Formula  Case  Functional  Remark  Formation energy of the +3 charge state [eV]  Formation energy of the +1 charge state [eV]
a-O-In-Ga-Zn (14.3 at.% In, 14.3 at.% Ga and 14.3 at.% Zn, balance O)  point defect $\mathrm{C_{i}}$, site-mean value, E$_{F}$ = 0 eV relative to the VBM, graphite as the carbon reservoir  r2SCAN meta-GGA  the same calculation in HSE06 failed its lab check; a learned potential made the glass; only 2 of 6 sites gave a value  -1.95  1.31